{"formula": "orthorhombic Ti5TaCo6", "sg": "Cmmm", "xc": "r2SCAN meta-GGA", "average volume of titanium atoms by Bader partitioning [Å^3]": 9.9, "average volume of tantalum atoms by Bader partitioning [Å^3]": 15.1, "average volume of cobalt atoms by Bader partitioning [Å^3]": 16.3}
{"formula": "monoclinic Cu3Au2Be2", "sg": "C2/m", "xc": "r2SCAN meta-GGA", "average volume of copper atoms by Bader partitioning [Å^3]": 12.4, "average volume of gold atoms by Bader partitioning [Å^3]": 21.6, "average volume of beryllium atoms by Bader partitioning [Å^3]": 2.5}
{"formula": "(TeCl3)(AsF6)", "sg": "P21/c", "xc": "r²SCAN+rVV10", "average volume of arsenic atoms by Bader partitioning [Å^3]": 5.0, "average volume of tellurium atoms by Bader partitioning [Å^3]": 18.0, "average volume of chlorine atoms by Bader partitioning [Å^3]": 30.4, "average volume of fluorine atoms by Bader partitioning [Å^3]": 14.9}
{"formula": "BaCoTaO5", "sg": "C2/c", "xc": "r²SCAN+U", "average volume of barium atoms by Bader partitioning [Å^3]": 23.2, "average volume of cobalt atoms by Bader partitioning [Å^3]": 10.2, "average volume of tantalum atoms by Bader partitioning [Å^3]": 9.0, "average volume of oxygen atoms by Bader partitioning [Å^3]": 14.6}